First-principles data

CoNiCuPd (space group Pmm2) by SevenNet-l3i5 (machine-learned potential) => formation energy 0.00 eV/atom
InGa2AlO6 (space group R3) by mBJ (remark: doubtful) => hole mass (harmonic mean over directions) 1.769 m_e